PBE gives nitrogen-site boron in NbTaCN (space group P3m1) (substituted fraction x = 1/9) an average DOS within approximately ±0.4 eV of the Fermi level of 0.553 states/eV per atom. PBE predicts that the cobalt platinum silicide CoPtSi₂ (space group Pmn2₁) has an average DOS within approximately ±0.4 eV of the Fermi level of 0.262 states/eV per atom. PBE+D3(BJ) gives the (100) surface plane of potassium mercury oxide K₂HgO₂ (space group I4/mmm) (7.8 Å thick) an EA of 1.50 eV. In the lab, CdTe (F-43m) shows an electron affinity of 4.5 eV (300 K). r2SCAN predicts that the (110) surface plane of cadmium telluride (9.1 Å thick) has an EA of 3.71 eV. MACE-MPA-0 (machine-learned potential) gives the neutral aluminum vacancy (next to 9 Al and 3 Cu) in TaCuAl₁₀ intermetallic (space group P1̄) (36-atom supercell, elemental reference states) a formation energy E_f of 0.56 eV. r2SCAN+rVV10 gives a neutral molybdenum antisite on the tellurium site in ordered MoS₁.₅Te₀.₅ (space group P3m1) (cell size N_atoms = 24) an average outward displacement of the defect's nearest neighbors of -0.047 angstrom and a maximum host-atom displacement of 0.062 angstrom. r2SCAN gives the (010) surface plane of Al₃NPAs (space group Imm2) (7.4 Å thick) an ionization potential (IP) of 4.90 eV. In experiments on Sn (I41/amd), the mean surface energy is 0.68 J/m² (solid at melting point). PBE gives the (111) surface plane of fcc tin (10.9 Å thick) a surface energy γ of 0.28 J/m^2.